Simulation summary

crystal; symmetry; system; method; remark; result
cubic yttrium oxide; -; calcium-germanium pair (Ca_{Y}–Ge_{Y}), most favourable atomic arrangement for each defect charge; HSE06; "the supercell may bias an open shell's anisotropy; not checked against measurements"; "lowest principal value of the elastic dipole (positive if it expands the crystal) (charge +2, Fermi level at the valence band top) -3.7 eV; middle principal value of the elastic dipole (positive if it expands the crystal) (charge +2, Fermi level at the valence band top) -2.5 eV; highest principal value of the elastic dipole (positive if it expands the crystal) (charge +2, Fermi level at the valence band top) 0.3 eV"
germanium; -; substitutional rhenium dopant, most favourable atomic arrangement for each defect charge; HSE06; -; "lowest principal value of the elastic dipole (positive if it expands the crystal) (charge 0) -0.3 eV; middle principal value of the elastic dipole (positive if it expands the crystal) (charge 0) -0.3 eV; highest principal value of the elastic dipole (positive if it expands the crystal) (charge 0) 0.7 eV"
alpha-alumina; No. 167; substitutional selenium on the oxygen site, most favourable atomic arrangement for each defect charge; DD-r2SCAN; not checked against measurements; "lowest principal value of the elastic dipole (positive if it expands the crystal) (charge 0) 21.4 eV; middle principal value of the elastic dipole (positive if it expands the crystal) (charge 0) 30.7 eV; highest principal value of the elastic dipole (positive if it expands the crystal) (charge 0) 41.6 eV"
4H-silicon carbide; -; gallium-sulfur pair (Ga_{Si}–S_{C}), most favourable atomic arrangement for each defect charge; DD-r2SCAN; not checked against measurements; "lowest principal value of the elastic dipole (positive if it expands the crystal) (charge 0) 17.8 eV; middle principal value of the elastic dipole (positive if it expands the crystal) (charge 0) 21.1 eV; highest principal value of the elastic dipole (positive if it expands the crystal) (charge 0) 22.6 eV"
CuAu-type GaInAs2; -; substitutional silver on the gallium site, ordered alloy, lowest-energy configuration for each charge state; DD-r2SCAN; not checked against measurements; "lowest principal value of the elastic dipole (positive if it expands the crystal) (charge -1, Fermi level at the valence band top) 0.4 eV; middle principal value of the elastic dipole (positive if it expands the crystal) (charge -1, Fermi level at the valence band top) 3.1 eV; highest principal value of the elastic dipole (positive if it expands the crystal) (charge -1, Fermi level at the valence band top) 3.1 eV"
HfSiO4; I41/amd; Si on Hf's site next to a vacancy of O, in its lowest form at each charge; DD-r2SCAN; not checked against measurements; "lowest principal value of the elastic dipole (positive if it expands the crystal) (charge 0) -24.0 eV; middle principal value of the elastic dipole (positive if it expands the crystal) (charge 0) -11.6 eV; highest principal value of the elastic dipole (positive if it expands the crystal) (charge 0) 0.3 eV"
beta-gallium oxide; No. 12; titanium-vacancy pair (Ti_{Ga}–V_{Ga}), most favourable atomic arrangement for each defect charge; r2SCAN; not checked against measurements; "lowest principal value of the elastic dipole (positive if it expands the crystal) (charge -2, Fermi level at the valence band top) -7.5 eV; middle principal value of the elastic dipole (positive if it expands the crystal) (charge -2, Fermi level at the valence band top) 5.2 eV; highest principal value of the elastic dipole (positive if it expands the crystal) (charge -2, Fermi level at the valence band top) 9.6 eV"
silicon; -; indium-tellurium pair (In_{Si}–Te_{Si}), most favourable atomic arrangement for each defect charge; HSE06; -; "lowest principal value of the elastic dipole (positive if it expands the crystal) (charge 0) 9.3 eV; middle principal value of the elastic dipole (positive if it expands the crystal) (charge 0) 15.9 eV; highest principal value of the elastic dipole (positive if it expands the crystal) (charge 0) 15.9 eV"
disilicon dinitride oxide; No. 36; substitutional vanadium on the silicon site, most favourable atomic arrangement for each defect charge; DD-r2SCAN; "the supercell may bias an open shell's anisotropy; not checked against measurements"; "lowest principal value of the elastic dipole (positive if it expands the crystal) (charge 0) 2.6 eV; middle principal value of the elastic dipole (positive if it expands the crystal) (charge 0) 7.0 eV; highest principal value of the elastic dipole (positive if it expands the crystal) (charge 0) 9.3 eV"
monoclinic hafnium oxide; No. 14; carbon-yttrium pair (C_{O}–Y_{Hf}), most favourable atomic arrangement for each defect charge; r2SCAN; not checked against measurements; "lowest principal value of the elastic dipole (positive if it expands the crystal) (charge +3, Fermi level at the valence band top) 2.2 eV; middle principal value of the elastic dipole (positive if it expands the crystal) (charge +3, Fermi level at the valence band top) 14.3 eV; highest principal value of the elastic dipole (positive if it expands the crystal) (charge +3, Fermi level at the valence band top) 20.7 eV"
monoclinic zirconia; No. 14; yttrium-hydrogen pair (Y_{Zr}–H_{i}), most favourable atomic arrangement for each defect charge; r2SCAN; "the pair may not be bound; not checked against measurements"; "lowest principal value of the elastic dipole (positive if it expands the crystal) (charge -2, Fermi level at the valence band top) 9.1 eV; middle principal value of the elastic dipole (positive if it expands the crystal) (charge -2, Fermi level at the valence band top) 11.7 eV; highest principal value of the elastic dipole (positive if it expands the crystal) (charge -2, Fermi level at the valence band top) 21.7 eV"
gallium nitride; -; iron-tin pair (Fe_{Ga}–Sn_{Ga}), most favourable atomic arrangement for each defect charge; DD-r2SCAN; not checked against measurements; "lowest principal value of the elastic dipole (positive if it expands the crystal) (charge 0) 10.0 eV; middle principal value of the elastic dipole (positive if it expands the crystal) (charge 0) 12.3 eV; highest principal value of the elastic dipole (positive if it expands the crystal) (charge 0) 13.4 eV"
α-quartz silica; No. 154; tin-oxygen pair (Sn_{Si}–O_{i}), most favourable atomic arrangement for each defect charge; HSE06; "the supercell may bias an open shell's anisotropy; not checked against measurements"; "lowest principal value of the elastic dipole (positive if it expands the crystal) (charge +2, Fermi level at the valence band top) -1.2 eV; middle principal value of the elastic dipole (positive if it expands the crystal) (charge +2, Fermi level at the valence band top) 5.0 eV; highest principal value of the elastic dipole (positive if it expands the crystal) (charge +2, Fermi level at the valence band top) 8.0 eV"
aluminum nitride; -; beryllium-carbon pair (Be_{Al}–C_{N}), most favourable atomic arrangement for each defect charge; r2SCAN; not checked against measurements; "lowest principal value of the elastic dipole (positive if it expands the crystal) (charge 0) 0.1 eV; middle principal value of the elastic dipole (positive if it expands the crystal) (charge 0) 1.2 eV; highest principal value of the elastic dipole (positive if it expands the crystal) (charge 0) 2.6 eV"
HZO; No. 7; lanthanum-tungsten pair (La_{Hf}–W_{Hf}), ordered alloy, lowest-energy configuration for each charge state; DD-r2SCAN; not checked against measurements; "lowest principal value of the elastic dipole (positive if it expands the crystal) (charge +1, Fermi level at the valence band top) 8.2 eV; middle principal value of the elastic dipole (positive if it expands the crystal) (charge +1, Fermi level at the valence band top) 15.5 eV; highest principal value of the elastic dipole (positive if it expands the crystal) (charge +1, Fermi level at the valence band top) 16.0 eV"
cubic diamond (carbon); -; sulfur-vacancy complex (S_{C}–V_{C}), most favourable atomic arrangement for each defect charge; DD-r2SCAN; -; "lowest principal value of the elastic dipole (positive if it expands the crystal) (charge 0) -29.9 eV; middle principal value of the elastic dipole (positive if it expands the crystal) (charge 0) 19.6 eV; highest principal value of the elastic dipole (positive if it expands the crystal) (charge 0) 19.6 eV"
bixbyite In2O3; Ia-3; Ag on In's site, in its lowest form at each charge; DD-r2SCAN; "the supercell may bias an open shell's anisotropy; not checked against measurements"; "lowest principal value of the elastic dipole (positive if it expands the crystal) (charge -1, Fermi level at the valence band top) 2.3 eV; middle principal value of the elastic dipole (positive if it expands the crystal) (charge -1, Fermi level at the valence band top) 5.4 eV; highest principal value of the elastic dipole (positive if it expands the crystal) (charge -1, Fermi level at the valence band top) 5.6 eV"
anatase titanium dioxide; -; zinc in an interstitial position, at the global minimum of its migration energy profile; HSE06; not checked against measurements; "lowest principal value of the elastic dipole (positive if it expands the crystal) (charge +2, Fermi level at the valence band top) 7.3 eV; middle principal value of the elastic dipole (positive if it expands the crystal) (charge +2, Fermi level at the valence band top) 11.1 eV; highest principal value of the elastic dipole (positive if it expands the crystal) (charge +2, Fermi level at the valence band top) 17.6 eV"
gallium phosphide; -; antimony in an interstitial position, at the global minimum of its migration energy profile; r2SCAN; "a rival form or path lies close; not checked against measurements"; "lowest principal value of the elastic dipole (positive if it expands the crystal) (charge +1, Fermi level at the valence band top) 12.1 eV; middle principal value of the elastic dipole (positive if it expands the crystal) (charge +1, Fermi level at the valence band top) 18.7 eV; highest principal value of the elastic dipole (positive if it expands the crystal) (charge +1, Fermi level at the valence band top) 30.4 eV"
zinc oxide; -; silver-silicon pair (Ag_{Zn}–Si_{Zn}), most favourable atomic arrangement for each defect charge; DD-r2SCAN; not checked against measurements; "lowest principal value of the elastic dipole (positive if it expands the crystal) (charge +2, Fermi level at the valence band top) 1.5 eV; middle principal value of the elastic dipole (positive if it expands the crystal) (charge +2, Fermi level at the valence band top) 7.3 eV; highest principal value of the elastic dipole (positive if it expands the crystal) (charge +2, Fermi level at the valence band top) 10.9 eV"